- H-terminated 4H-SiC(112̄0), neutral O atom on C's site, 1.07 nm² cell: HSE06-D3(BJ)//r2SCAN+rVV10 (remark: r2SCAN+rVV10 missed its lab check; includes a rearrangement of the surface; the dopant has lost some of that site's bonds) segregation energy from the fifth atomic layer to the fourth atomic layer (negative if favourable) 0.14 eV